Sn2Ge3Si3 (P1) | DFT (PBE) | lattice constant a 4.155 Å | lattice constant b 7.178 Å | lattice constant c 7.203 Å